Task: estimate the PBE+D3(BJ) result for a sheet of Sb2SSeTe in R3m (2 layers).
Answer: energy of cleavage 0.51 J/m^2

Q: What does DFT (PBEsol) give for a nanosheet of TiSnS₂Se₂ (remark: doubtful)?
A: The WF is 6.01 eV.

Q: What does DFT (PBEsol) give for a nanosheet of WO₂?
A: The ionization potential is 6.39 eV.

Q: What does PET-MAD-S 1.6 (machine-learned potential) give for monoclinic Na₃Cl₂Br in C2/m?
A: The average volume per atom is 23.4 A^3/atom.

Q: What does DFT (PBEsol) give for RuNiGe2 in P21?
A: The average volume per atom is 13.2 A^3/atom.

Task: estimate the DFT (PBEsol) result for a S-for-Br substitution in a sheet of HfNBr (1 out of 8) (remark: doubtful).
Answer: WF 6.05 eV

Task: estimate the DFT (PBE) result for a neutral Rb vacancy (site 1 of 2) in Rb2CaSnCl6 in R3 (30-atom cell).
Answer: total spin magnetic moment of the cell 1 μB and maximum site-projected spin moment 0.236 μB

Task: estimate the PET-OMAD-S+D3(BJ) (machine-learned potential) result for monoclinic HfSnO₄ in P2₁/m.
Answer: average volume per atom 11.3 A^3/atom